monoclinic Cu2CaSnSSe3 in Cm
functional: MACE-MPA-0 (machine-learned potential)
remark: without LO-TO splitting
highest Γ-point phonon frequency: 304 cm^-1

tetragonal ordered Sc4ZrZn0.5Hg0.5 in I4/mmm, uniaxial ε_[110] = +2%, ε_⊥ = 0
functional: DFT-r2SCAN
remark: without LO-TO splitting
highest Γ-point phonon frequency: 221 cm^-1

rhombohedral Ba2SrAs2O8 in R-3m
functional: vdW-DF3-opt2
remark: without LO-TO splitting
highest Γ-point phonon frequency: 839 cm^-1

rhombohedral NaSbSe2 in R-3m
functional: DFT-HSE06
remark: without LO-TO splitting
highest Γ-point phonon frequency: 196 cm^-1